Computed values

(100) D022 Pd3In surface, 6.1 Å film
functional: PBE
E_vac − EF: 4.6 eV